Calculated properties

Formula; Symmetry; Functional; Remark; Energy of mixing from Ga6Se3S2 and Ga6Te3S2 in the R-3m structure [meV/atom]
Ga12TeSe5S4; P2/m; vdW-DF2; doubtful: it includes the strain energy of another functional's geometry; 0.701